Simulation summary

HSEsol run on Be5O4Te (#113) finished: cell volume per atom = 10.1 Å³/atom
r2SCAN+rVV10 run on NaSbN2 (#166) finished: cell volume per atom = 12.3 Å³/atom
r2SCAN run on Nb12Sb7Te21 (#160) finished: cell volume per atom = 24.3 Å³/atom
r2SCAN run on CsTh2Co2Ni4Si4As2 (#139) finished: cell volume per atom = 18.2 Å³/atom